Calculated properties

WC run on ScNi4In (F-43m, no. 216) finished: atomic volume = 13.2 Å3/atom
DFT-LDA run on NbPt (P4/mmm, no. 123) finished: average DOS within approximately ±0.2 eV of the Fermi level = 0.579 states/eV per atom, mean carrier speed at the Fermi energy = 6.323 10⁵ m/s, G_Hill = 130.7 GPa, E_Hill = 337.8 GPa, C11 = 491.4 GPa, C12 = 105.9 GPa
DFT-LDA run on BaZnIn3 (I4mm, no. 107) finished: average DOS within approximately ±0.2 eV of the Fermi level = 0.353 states/eV per atom
GGA-PBEsol run on Rb2AuH (R-3m) finished: hole eff. mass (directional harmonic avg.) = 0.645 m_e, G_Hill = 5.61 GPa, E_Hill = 14.35 GPa, C11 = 15.34 GPa, C12 = 6.75 GPa